DFT results

r2SCAN+rVV10 predicts that one Ar atom in low-density amorphous form of SiO2 (at the transition state in the bottleneck of one simulation cell, within a ring of 9 Si and 9 O, centered 2.61 Å from the nearest atom of the unperturbed glass, shortest contact Ar···O 2.83 Å) (remark: the glass is a bond-switching model) has a Bader charge of Ar of 0.00 e, a largest displacement of an atom of the glass of 0.22 Å and a strain energy of the glass of 0.09 eV.
r2SCAN+rVV10 gives one Ar atom in amorphous Si4O5N2 (at one cell's lowest site, centred 2.85 Å from the nearest atom of the undisturbed glass, closest contact Ar to O 2.94 Å, at rest) (remark: a learned potential made the glass) a Bader charge of Ar of 0.00 e, a largest displacement of an atom of the glass of 0.09 Å and a strain energy of the glass of 0.03 eV.